| crystal | symmetry | case | functional | remark | result |
|---|---|---|---|---|---|
| MgSc7In8Te16 | C2/m | - | r²SCAN | - | modulus of rigidity 23 GPa; modulus of elasticity 58 GPa |
| Ac3Ru4Ge13(110) surface | Pm-3n | - | r²SCAN | - | surface energy per unit area 0.94 J m⁻² |
| CsNbTeO6 | Imma | - | r2SCAN, harmonic | - | r2SCAN frequency of the lowest optical mode at Γ (negative values denote imaginary frequencies) -98 cm^-1; ω_max(Γ) (r2SCAN, no LO-TO splitting) 896 cm^-1; lowest r2SCAN vibrational frequency among modes that double the unit cell (negative for an imaginary mode) -91 cm^-1; largest-magnitude imaginary frequency in the r2SCAN phonon spectrum (shown as negative, 0 if none) -98 cm^-1; maximum phonon energy ħω_max (r²SCAN) 908 cm^-1 |
| KMoO2 | R-3m | - | r2SCAN+U | - | theoretical density 5.03 g/cc; energy above the convex hull of competing phases 5 meV atom⁻¹ |
| Sr2MgSb2 | P42/mcm | - | r2SCAN+rVV10 | - | modulus of rigidity 21 GPa; modulus of elasticity 53 GPa |
| 2H-BaNiO3 | P63/mmc | start: r²SCAN | G0W0 from r2SCAN | - | min. E_g^dir (G0W0, r2SCAN start) 2.99 eV; smallest vertical gap minus band gap by single-shot GW on r2SCAN orbitals 0.08 eV |
| Pt4Zn11Al | I4/mmm | - | GGA-PBEsol | - | K_0 151 GPa |
| Zn2Sn2AsP3(101) surface | C2 | - | r²SCAN | - | surface energy per unit area 0.83 J m⁻² |
| Co3Ga2Ge2 | R-3m | - | r²SCAN | - | atomic volume 12.8 A^3/atom |
| NiGe | Pm-3m | - | r²SCAN | - | theoretical density 8.62 g/cc; cohesion energy 4.23 eV per atom; N(E_F) 0.461 per eV per atom |
| Ba4Fe3V(SO4)8 | P-1 | - | r2SCAN+U | - | theoretical density 3.89 g/cc |
| Pb2Be8AlTaO14 | Pmc21 | - | r²SCAN | - | atomic volume 8.8 A^3/atom |
| ScTe2 | P-3m1 | - | DFT-LDA | - | total magnetic moment per atom 0.00 μB per atom |
| Ni2Si3P3 | R-3 | - | r²SCAN | - | calculated energy band gap 0.00 eV |
| CaPdO3 | Pnma | calcium-site lanthanum | a hydrogen-like model (on r2SCAN's band mass) | a hydrogen-like estimate | position of the defect's donor level below E_CBM 0.06 eV; distance of the deepest charge transition level from the closer band edge 0.06 eV |
| Ba19Se21 | P-1 | - | r2SCAN+rVV10 | - | theoretical density 4.94 g/cc; energy above the convex hull of competing phases 50 meV atom⁻¹; cohesion energy 4.71 eV per atom |
| Cu3Au-type Pt3Pb(221) surface | - | - | r²SCAN | - | work function 4.38 eV |
| Sr2MgO2Cl2 | I4/mmm | - | HSE | - | calculated E_g^dir 5.60 eV |
| LiRhAl2(110) surface | Fm-3m | - | learned potential, on a structure that it relaxed and DFT didn't | - | CO adsorption energy from a machine learning potential (structure relaxed with that potential, not DFT) -1.16 eV |
| Pr12Ni5Tl | Immm | - | r²SCAN | - | theoretical density 7.23 g/cc; energy above the convex hull of competing phases -1 meV atom⁻¹; N(E_F) 0.84 per eV per atom |
| KNa3Ga4Te8 | P422 | - | r2SCAN+rVV10 | - | modulus of rigidity 14 GPa; modulus of elasticity 35 GPa |
| AcCuAs2 | Imm2 | - | r2SCAN+rVV10 | - | total magnetic moment per atom 0.00 μB per atom |
| La7Nb16N32 | Cm | - | r²SCAN | - | total magnetic moment per atom 0.00 μB per atom |
| CsCl-type LiPd(310) surface | - | - | r²SCAN | - | work function 3.58 eV |